{"compound": "single gas-phase pair of neutral Na and Nb atoms", "system": "lowest potential curve found, separated-atom asymptote set to zero", "method": "scalar-relativistic r2SCAN", "remark": "not checked against measurements", "interaction energy (0.2 Å apart) [eV]": 8528.9, "interaction energy (0.25 Å apart) [eV]": 5297.7, "interaction energy (0.3 Å apart) [eV]": 3450.7, "interaction energy (0.35 Å apart) [eV]": 2357.6, "interaction energy (0.4 Å apart) [eV]": 1681.8, "interaction energy (0.45 Å apart) [eV]": 1239.0}
{"compound": "an isolated pair of neutral Ni and Re atoms", "system": "lowest electronic state found, relative to the separate atoms", "method": "scalar-relativistic LDA", "remark": "not checked against measurements; lacks spin-orbit coupling, which matters here", "interaction energy (1.6 Å apart) [eV]": 2.072, "interaction energy (1.8 Å apart) [eV]": -2.464, "interaction energy (2 Å apart) [eV]": -3.822}
{"compound": "single gas-phase pair of neutral S and Rb atoms", "system": "lowest potential curve found, separated-atom asymptote set to zero", "method": "scalar-relativistic Hartree-Fock", "remark": "not checked against measurements", "interaction energy (0.2 Å apart) [eV]": 10966.2, "interaction energy (0.25 Å apart) [eV]": 6729.6, "interaction energy (0.3 Å apart) [eV]": 4383.5, "interaction energy (0.35 Å apart) [eV]": 3019.9, "interaction energy (0.4 Å apart) [eV]": 2181.7, "interaction energy (0.45 Å apart) [eV]": 1613.6}
{"compound": "single gas-phase pair of neutral I and Ba atoms", "system": "lowest potential curve found, separated-atom asymptote set to zero", "method": "scalar-relativistic PBE0", "remark": "not checked against measurements", "interaction energy (2.4 Å apart) [eV]": -0.755, "interaction energy (2.6 Å apart) [eV]": -2.575}
{"compound": "single gas-phase pair of neutral Cl and Sr atoms", "system": "lowest potential curve found, separated-atom asymptote set to zero", "method": "scalar-relativistic MP2", "remark": "not checked against measurements", "interaction energy (0.7 Å apart) [eV]": 445.1, "interaction energy (0.8 Å apart) [eV]": 293.6, "interaction energy (0.9 Å apart) [eV]": 196.6, "interaction energy (1 Å apart) [eV]": 131.0, "interaction energy (1.1 Å apart) [eV]": 87.60, "interaction energy (1.2 Å apart) [eV]": 59.81}
{"compound": "single gas-phase pair of neutral Ni and Rb atoms", "system": "lowest potential curve found, separated-atom asymptote set to zero", "method": "scalar-relativistic ωB97M-V", "remark": "not checked against measurements", "interaction energy (1.2 Å apart) [eV]": 40.84, "interaction energy (1.3 Å apart) [eV]": 25.42, "interaction energy (1.4 Å apart) [eV]": 15.65, "interaction energy (1.5 Å apart) [eV]": 9.522, "interaction energy (1.6 Å apart) [eV]": 5.729, "interaction energy (1.8 Å apart) [eV]": 2.071}
{"compound": "single gas-phase pair of neutral F and Ru atoms", "system": "lowest potential curve found, separated-atom asymptote set to zero", "method": "scalar-relativistic MP2", "remark": "not checked against measurements", "interaction energy (0.7 Å apart) [eV]": 232.7, "interaction energy (0.8 Å apart) [eV]": 132.5, "interaction energy (0.9 Å apart) [eV]": 78.17, "interaction energy (1 Å apart) [eV]": 46.35, "interaction energy (1.1 Å apart) [eV]": 26.71, "interaction energy (1.2 Å apart) [eV]": 14.31}
{"compound": "single gas-phase pair of neutral Rh and Re atoms", "system": "lowest potential curve found, separated-atom asymptote set to zero", "method": "scalar-relativistic PBE0", "remark": "not checked against measurements; lacks spin-orbit coupling, which matters here", "interaction energy (1.8 Å apart) [eV]": 0.869, "interaction energy (2 Å apart) [eV]": -1.683, "interaction energy (2.2 Å apart) [eV]": -2.236}